| Compound | Space group | System | Functional | Remark | Result |
|---|---|---|---|---|---|
| MgCu5 | C2/m | (100) surface, 11.6 Å film | WC | - | work function 4.11 eV |
| Ru3CuAl4 | P4/mmm | - | SCAN+rVV10 | - | DOS near EF (about ±0.4 eV) 0.382 states/eV per atom |
| NbRh | P4/mmm, No. 123 | In_Nb defect, 12.5% In | PBEsol+DMFT | - | highest long-lived on-site d-electron moment in the paramagnetic (PM) phase 0.153 Bohr magnetons; highest instantaneous on-site magnetic moment of the d electrons 1.732 Bohr magnetons |
| Ta2NbW5 | P2/m, No. 10 | Hf_Ta defect (next to 2 Nb, 2 Ta and 4 W), 25% Hf | PBEsol+DMFT | - | highest long-lived on-site d-electron moment in the paramagnetic (PM) phase 0.080 Bohr magnetons; highest instantaneous on-site magnetic moment of the d electrons 1.714 Bohr magnetons |
| RbLiCdTe2 | I-4m2 | - | DFT-PBEsol | - | average electron effective mass 0.15 m₀ |
| Sn2GeSi | P-3m1, No. 164 | - | DFT (r2SCAN) | - | lattice constant a 4.251 Å; cell length c 14.31 Å |
| PtSSe | Cm | - | r2SCAN+D3(BJ) | - | avg. distance from Se to its 3 NNs 2.501 Å |
| RbNaHg2Br6 | R-3, No. 148 | - | DFT-PBEsol | - | average electron effective mass 0.49 m₀ |
| Y3Pd12Bi | P4/mmm, No. 123 | - | DFT-PBEsol | - | DOS near EF (about ±0.4 eV) 0.461 states/eV per atom |
| Ba5ZnIn2 | Pbam, No. 55 | - | SevenNet-0 (machine-learned potential) | - | formation energy per atom -0.33 eV atom⁻¹ |
| ScBiSe3 | Cm, No. 8 | - | r2SCAN+D3(BJ) | - | lattice constant a 6.898 Å; b-axis lattice constant 3.983 Å; cell length c 9.856 Å; ρ 6.190 g/cc; average nearest-neighbour interatomic distance 2.743 Å; avg. distance from Bi to its 6 NNs 2.956 Å |
| Li2ZnSi | F-43m, No. 216 | Na_Li defect (next to 4 Li and 4 Si), 1 in 16 | DFT (r2SCAN) | - | lattice constant a 6.051 Å; mean distance between the dopant and its 8 nearest neighbours 2.681 Å; relative change in mean atomic volume 2.587 % |
| Pd7Cu5 (100) | C2/m, No. 12 | 3.6 Å film | vdW-DF-cx | doubtful: it includes the strain energy of another functional's geometry | surface energy σ 2.19 J/m2 |
| MgSc4PtCu2 (10-10) | R-3m, No. 166 | 4.0 Å film | hybrid DFT (HSE06) | - | work function 3.12 eV |
| Pd8CuIn2 (100) | C2/m, No. 12 | 20.0 Å film | DFT (r2SCAN) | - | DOS near EF (about ±0.2 eV) 0.500 states/eV per atom |
| TaSnPtS6 | Cm, No. 8 | atomically thin sheet, 1 layer | r2SCAN+rVV10 | - | formation energy per atom -0.65 eV atom⁻¹ |
| Pd2SnPbF12 | R-3m, No. 166 | - | r2SCAN0 | - | calculated energy band gap 3.83 eV |
| ZrCoGe (001) | Pnma, No. 62 | 10.7 Å film | hybrid DFT (HSE06) | - | DOS near EF (about ±0.2 eV) 0.561 states/eV per atom |
| MgMnBi2S4Br2 (100) | C2/m, No. 12 | 12.5 Å film | DFT (r2SCAN) | not the ground state | max. atomic spin moment ms 4.428 Bohr magnetons |
| LuZn2 | Imma | (110) surface, 3.7 Å film | DFT-PBEsol | - | surface energy σ 1.57 J/m2 |
| Hf2SSe3 | Pmn21, No. 31 | - | rVV10 | - | directional harmonic mean hole mass ⟨1/mh*⟩⁻¹ 0.278 m₀; Hill-averaged shear modulus GH 19.85 GPa; polycrystalline Young's modulus (Hill) 50.19 GPa; Voigt-Reuss-Hill Poisson ratio ν_VRH 0.264 |
| La2Ru2GeSi | P4mm, No. 99 | - | DFT-PBEsol | - | bulk modulus 79 GPa |
| D022 VAl3 | I4/mmm | Y substituting for V, 1 in 9 | PET-OMAD-S (machine-learned potential) | - | substitution energy E_sub 0.71 eV |
| CaF2-type cobalt disilicide | - | Ti_Co defect, 1 in 8 | hybrid DFT (HSE06) | - | substitution energy E_sub 1.18 eV |
| FrRbK2Br3Cl | Pm | - | DFT-PBEsol | - | formation energy per atom -1.86 eV atom⁻¹ |
| Sr4RuGaO8 | Cmmm, No. 65 | Na_Sr defect (site 2 of 2), 25% Na | hybrid DFT (HSE06) | not the ground state | calculated largest eigenvalue gap in the neighborhood of the Fermi level 1.402 eV; calculated energy separation between the highest filled and lowest empty states 0.000 eV; total spin moment ms of the cell 1.998 Bohr magnetons; max. atomic spin moment ms 1.533 Bohr magnetons |
| Ba2CuAuO4 | P4/mmm, No. 123 | Cu_i^{0} defect, 32-atom cell, from the pure elements | hybrid DFT (HSE06) | doubtful: it includes the strain energy of another functional's geometry | E_f -1.76 eV |
| Ag6InAl | R-3, No. 148 | - | DFT (LDA) | - | DOS near EF (about ±0.2 eV) 0.238 states/eV per atom |
| Mg4CdTe5 | R3m, No. 160 | - | DFT-PBEsol | - | elastic stiffness coefficient c13 25.98 GPa; elastic stiffness coefficient c33 59.39 GPa; elastic stiffness coefficient c44 10.46 GPa; Voigt-Reuss-Hill Poisson ratio ν_VRH 0.354; speed of sound (longitudinal, polycrystalline) 3.574 km/s; transverse wave speed cT in a polycrystalline solid 1.698 km/s |
| TiRuIrSn | I-4m2 | neutral Ru-on-Ti antisite, 32-atom cell, from the pure elements | r2SCAN-L | doubtful: it includes the strain energy of another functional's geometry | E_f 2.50 eV |
| In3Ga5N8 | Cm, No. 8 | V_Ga^{0} defect (site 3 of 3), 32-atom cell | DFT (r2SCAN) | - | mean outward relaxation of the nearest neighbours around the defect 0.266 Å; largest displacement magnitude among host-lattice atoms 0.310 Å |
| V5Cr3 | - | (110) slab, about 8 Å thick, with Mo for the outermost Cr | hybrid DFT (HSE06) | - | calculated energy band gap 0.00 eV |